{"compound": "mercury cadmium selenide HgCdSe2", "space_group": "P3m1", "method": "r²SCAN", "bulk modulus K [GPa]": 51}
{"compound": "Sb2Te3", "space_group": "Pnma", "system": "-2.4% uniaxial strain along [001]", "lab value": "unstrained Sb2Te3 (R-3m): hole mass = 0.34 m_e (lower valence band, pocket principal axis m2)", "method": "PBE+D3(BJ)", "remark": "doubtful: the gap is so narrow that the bands may be inverted", "hole effective mass (harmonic mean over directions) [m_e]": 0.557}
{"compound": "NbS2", "space_group": "I41/amd", "method": "MACE-MPA-0 (machine-learned potential)", "mean atomic volume [Å^3/atom]": 20.4}
{"compound": "lanthanum ruthenium aluminum oxide La2RuAlO6", "space_group": "P4/mmm", "system": "under 2.5 GPa", "method": "GGA-PBEsol", "mean atomic volume [Å^3/atom]": 11.3}